DFT results

With PET-OMat-S (machine-learned potential), we obtain for Ti2PtNiSi4 (space group Pm) an incompressibility of 136 GPa.
With PBE, we obtain for SnSi3 (space group R3m) an incompressibility of 68 GPa.
Calculations on Si5Sn (space group R32) with PBEsol yield an incompressibility of 85 GPa.
With PET-OMat-S (machine-learned potential), we obtain for Mn2Fe2CoNi3 (space group P4mm) an incompressibility of 119 GPa.
In the lab, Ni (phase not stated) shows a bulk modulus of 187.2 GPa (single crystal, 80 K, cubic, derived from single-crystal elastic constants). With MACE-MPA-0 (machine-learned potential), we obtain for hexagonal close-packed nickel an incompressibility of 204 GPa.
Calculations on ZrMoN2 (space group P-3m1) with MACE-MPA-0 (machine-learned potential) yield an incompressibility of 274 GPa.
With SevenNet-l3i5+D3(BJ) (machine-learned potential), we obtain for Sr3Al3Si2TaO14 (space group P321) (in the Sr3Ga3Si2TaO14 lattice) an incompressibility of 88 GPa.
Calculations on InGaAlAs3 (space group P3m1) with MACE-MPA-0 (machine-learned potential) yield an incompressibility of 59 GPa.
With optB88-vdW, we obtain for 2H-SiGe an incompressibility of 71 GPa.
Calculations on cubic perovskite PbSnO3 (space group Pm-3m) with PBE yield an incompressibility of 146 GPa.
With r2SCAN+rVV10, we obtain for PbSnBr4 (space group R-3m) an incompressibility of 17 GPa.
With GFN1-xTB (tight binding), we obtain for Co3PdSi8 (space group Pmmm) an incompressibility of 145 GPa.
With PBEsol, we obtain for B2 rhodium aluminide (space group Pm-3m) an incompressibility of 213 GPa.
With SevenNet-l3i5+D3(BJ) (machine-learned potential), we obtain for Ga4TeSe3 (space group P3m1) an incompressibility of 29 GPa.
With MACE-MPA-0 (machine-learned potential), we obtain for Ga3InO6 (space group R3) an incompressibility of 178 GPa.
Calculations on SrZrNi4P4 (space group C2/m) with SevenNet-l3i5 (machine-learned potential) yield an incompressibility of 127 GPa.
With PBE, we obtain for SnN (space group Fm-3m) an incompressibility of 125 GPa.
With PBE, we obtain for D022 hafnium trialuminide (space group I4/mmm) an incompressibility of 107 GPa.
Calculations on MoWO5 (space group Cmcm) with PET-OMAD-S (machine-learned potential) yield an incompressibility of 147 GPa.
With MACE-MPA-0 (machine-learned potential), we obtain for SnCd3Hf4O12 (space group Im-3) an incompressibility of 175 GPa.
Experiment gives SnO2 (P42/mnm) a bulk modulus of 205 GPa. With PBE, we obtain for cubic fluorite tin dioxide an incompressibility of 186 GPa.
With PET-MAD-S 1.6 (machine-learned potential), we obtain for AlAgCu (space group Imma) an incompressibility of 98 GPa.
Calculations on Cd5SeTe4 (space group R3m) with PET-OMat-S (machine-learned potential) yield an incompressibility of 36 GPa.
Calculations on Hf2ZrN2 (space group R3m) with SevenNet-0 (machine-learned potential) yield an incompressibility of 177 GPa.